DFT results

Crystal  System  Method  Remark  Change in apparent activation energy relative to the clean surface, both measured from the gas phase [eV]
loss of one Br atom from adsorbed MoBr4 to the Mo(110) surface, leaving MoBr3* and Br*, at a CH3 precoverage of 7.1 per nm²  cell cross-section 1.12 nm^2  rev-vdW-DF2  this method missed its lab check on clean surfaces' barriers; the clean surface's value is doubtful  5.12
reaction Ru(EtCp)(dmpd)* → Ru(EtCp)* + dmpd* on Ru(10-15) precovered with 5.9 NH per nm²  1.69 nm² cell, dmpd: 2,4-dimethylpentadienyl  r2SCAN+rVV10//rev-vdW-DF2  the same calculation in rev-vdW-DF2 missed its lab check on clean surfaces' barriers; the layer rearranges into a higher form than its reference, and a lower one may exist; the search may have missed a lower arrangement of the layer; the clean surface was searched harder than the layer  2.85
CH3OH* dissociation to CH3O* and H* on the Rh(111) surface at a Cp precoverage of 1.9 nm⁻²  cell cross-section 1.57 nm^2  r2SCAN+rVV10//rev-vdW-DF2  the same calculation in rev-vdW-DF2 missed its lab check on clean surfaces' barriers; the slab's lower magnetic state isn't used; it binds differently on the clean surface; the clean surface's cell may differ in width  -0.03